First-principles data

With r2SCAN+rVV10, we obtain for S4 Te4 V1 W3 (space group P3m1, #156) a spin polarization P close to the Fermi level of -27.15 % and a maximum local spin moment of 1.011 μB.
Calculations on a (1 1 0)-oriented Fe3 Pd2 Pt1 surface (space group Pmmm, #47) (4.3-Å-thick slab) with DFT (PBEsol) (remark: doubtful) yield a spin polarization P close to the Fermi level of -61.02 %.